compound; symmetry; system; theory; remark; result
NaMgSb; P4/nmm; -3.6% (001) biaxial strain, out-of-plane dimension fixed; SevenNet-l3i5 (machine-learned potential); -; "energy difference ΔE with respect to the unstrained lattice 14.69 meV/atom; mean biaxial stress (tension positive) -2.565 GPa"
CdZnS₂; P6₃mc; -2% (101̄0) biaxial strain; MACE-MPA-0+D3(BJ) (machine-learned potential); -; "energy difference ΔE with respect to the unstrained lattice 5.692 meV/atom; mean biaxial stress (tension positive) -2.032 GPa"
Sc₃InGa₂N₆; P3m1; -1.2% (0001) biaxial strain; PET-OMat-S+D3(BJ) (machine-learned potential); -; "energy difference ΔE with respect to the unstrained lattice 4.610 meV/atom; mean biaxial stress (tension positive) -5.758 GPa"
ScGaO₃; C2/m; +2.4% (010) biaxial strain, out-of-plane dimension fixed; DFT-PBE; doubtful; energy difference ΔE with respect to the unstrained lattice 13.09 meV/atom
SnPtS₄; P2/m; -0.75% (001) biaxial strain; PBE+D3(BJ); -; "energy difference ΔE with respect to the unstrained lattice 0.850 meV/atom; mean biaxial stress (tension positive) -0.830 GPa"
gamma-iron orthosilicate; Fd3̄m; -3% (001) biaxial strain; PET-OMat-S (machine-learned potential); -; "energy difference ΔE with respect to the unstrained lattice 17.18 meV/atom; mean biaxial stress (tension positive) -9.777 GPa"
SrCaTi₂O₆; Cmcm; -2.25% (010) biaxial strain; PET-MAD-S 1.6 (machine-learned potential); -; "energy difference ΔE with respect to the unstrained lattice 11.04 meV/atom; mean biaxial stress (tension positive) -6.739 GPa"
GaTe (gallium telluride); -; 2D sheet, uniaxial strain of +3% in the sheet plane, transverse to the shortest primitive vector; DFT-PBEsol; -; "energy difference ΔE with respect to the unstrained lattice 4.920 meV/atom; uniaxial stress as force per unit width (positive for tension) 1.607 N/m"
W3Mo5N8; P-6m2; -2.25% biaxial strain in the (0001) plane, other dimensions held; MACE-MPA-0 (machine-learned potential); -; "energy difference ΔE with respect to the unstrained lattice 36.76 meV/atom; mean biaxial stress (tension positive) -28.27 GPa"
MnCo4Ni3; P-4m2; +3% biaxial strain in the (100) plane, other dimensions held; MEAM (force field); -; "energy difference ΔE with respect to the unstrained lattice 24.16 meV/atom; mean biaxial stress (tension positive) 10.76 GPa"
AlPO₄ (aluminum phosphate); I4̄; +1% (001) biaxial strain; DFT-PBEsol; -; "energy difference ΔE with respect to the unstrained lattice 0.331 meV/atom; mean biaxial stress (tension positive) 0.328 GPa"
Ru4IrCu3Al6; Amm2; +3% shear strain between [001] and [010]; PET-MAD-S 1.6 (machine-learned potential); -; "energy difference ΔE with respect to the unstrained lattice 2.000 meV/atom; shear stress τ 1.644 GPa"
GaAlN₂; P3m1; +1.6% (0001) biaxial strain; PET-OMat-S (machine-learned potential); -; "energy difference ΔE with respect to the unstrained lattice 7.416 meV/atom; mean biaxial stress (tension positive) 6.438 GPa"
GeSi₂O₆; C222; uniaxially strained by -1.6% along [100]; rigid-ion Morse (force field); -; "energy difference ΔE with respect to the unstrained lattice 1.428 meV/atom; applied uniaxial stress (σ > 0 for tension) -1.903 GPa"
InGa₂AlAs₄; R3m; -3% [0001] uniaxial strain, lateral dimensions fixed; DFT-PBE; -; "energy difference ΔE with respect to the unstrained lattice 9.133 meV/atom; applied uniaxial stress (σ > 0 for tension) -3.872 GPa"
InAlO3; Imma; +2% biaxial strain in the (010) plane; CHGNet 0.3.0+D3(BJ) (machine-learned potential); -; "energy difference ΔE with respect to the unstrained lattice 8.723 meV/atom; mean biaxial stress (tension positive) 6.848 GPa"
Cu₂InAlSe₄; I4̄; uniaxially strained by -1.5% along [100]; DFT-PBEsol; -; "energy difference ΔE with respect to the unstrained lattice 0.717 meV/atom; applied uniaxial stress (σ > 0 for tension) -0.643 GPa"
T′-lanthanum cuprate; -; shear strain of +1.5% between the [100] and [001] directions; DFT-PBEsol; -; "energy difference ΔE with respect to the unstrained lattice 0.465 meV/atom; shear stress τ 0.714 GPa"
hexagonal Mg₂Ni; P6₂22; +2.4% (101̄0) biaxial strain, out-of-plane dimension fixed; EAM (force field); -; "energy difference ΔE with respect to the unstrained lattice 8.139 meV/atom; mean biaxial stress (tension positive) 2.636 GPa"
In₃GaP₂As₂; Cm; +1.6% (010) biaxial strain, out-of-plane dimension fixed; DFT-PBE; -; "energy difference ΔE with respect to the unstrained lattice 5.460 meV/atom; mean biaxial stress (tension positive) 2.042 GPa"
Zn₂HfSnO₆; R3; shear strain of +3% between the [0001] and [112̄0] directions; SevenNet-l3i5 (machine-learned potential); -; "energy difference ΔE with respect to the unstrained lattice 2.189 meV/atom; shear stress τ 1.981 GPa"
CaBe2As2; P-3m1; +1% uniaxial strain along [0001]; DFT (r2SCAN); -; "energy difference ΔE with respect to the unstrained lattice 0.756 meV/atom; applied uniaxial stress (σ > 0 for tension) 1.412 GPa"
Cd₅S₂SeTe₂; R3m; uniaxially strained by -2.25% along [0001]; DFT (LDA); -; "energy difference ΔE with respect to the unstrained lattice 2.698 meV/atom; applied uniaxial stress (σ > 0 for tension) -1.338 GPa"
Zr₂HfSnTe₈; -; 2D sheet, in-plane strain: +0.8%, biaxial; DFT-PBE; -; "energy difference ΔE with respect to the unstrained lattice 0.984 meV/atom; avg. in-plane σ2D (tension > 0) 0.420 N/m"